{"compound": "GaNbZr", "space_group": "I4/mmm, tetragonal", "method": "AM05", "density of states within about 0.4 eV of the Fermi level [states/eV per atom]": 0.782}
{"compound": "Pd2Si", "space_group": "P4/nmm, tetragonal", "method": "GGA-PBEsol", "density of states within about 0.4 eV of the Fermi level [states/eV per atom]": 0.177}
{"compound": "Zn4Pd2La3Ca", "space_group": "C2, monoclinic", "method": "GGA-PBEsol", "density of states within about 0.4 eV of the Fermi level [states/eV per atom]": 0.660, "shear modulus (Hill average) [GPa]": 27.22, "Young's modulus (Hill average) [GPa]": 71.84, "highest zone-centre vibration of the computed cell [cm⁻¹]": 243.0, "energy of mixing from Ca2PdZn2 and La2PdZn2 in the Immm structure [meV/atom]": 6.925, "Poisson's ratio (Hill average)": 0.319}
{"compound": "Ir2SrBaGe6", "space_group": "Amm2, orthorhombic", "method": "SOGGA11", "density of states within about 0.4 eV of the Fermi level [states/eV per atom]": 0.397, "energy of mixing from BaIrGe3 and SrIrGe3 in the I4mm structure [meV/atom]": 0.154}
{"compound": "Ti2SSeTe2", "space_group": "P3m1", "system": "on the lattice of Hf2SSeTe2", "method": "HSE06+D3(BJ)", "density of states within about 0.4 eV of the Fermi level [states/eV per atom]": 0.329}
{"compound": "Al4Ga3InSr2Ba2", "space_group": "I4mm, tetragonal", "system": "+1.5% shear strain between [110] and [001]", "method": "GGA-PBEsol", "density of states within about 0.4 eV of the Fermi level [states/eV per atom]": 0.367, "energy relative to the unstrained cell [meV/atom]": 0.465, "shear stress [GPa]": 0.372}
{"compound": "L12 Pd3Fe", "measured": "ordered moment = 2.73 μB (Cu3Au type, for Fe, 300 K, neutron diffraction and magnetization)", "method": "r²SCAN", "density of states within about 0.4 eV of the Fermi level [states/eV per atom]": 0.707, "spin polarisation near the Fermi level [%]": -46.11, "highest zone-centre vibration of the computed cell [cm⁻¹]": 256.2, "largest spin moment on one atom [μB]": 3.575}
{"compound": "Ni3Fe3SbAs2", "space_group": "P-62m, hexagonal", "method": "PBEsol+SOC", "remark": "not the ground state", "density of states within about 0.4 eV of the Fermi level [states/eV per atom]": 0.908, "largest spin moment on one atom [μB]": 2.406, "largest orbital moment on one atom, in size [μB]": 0.087}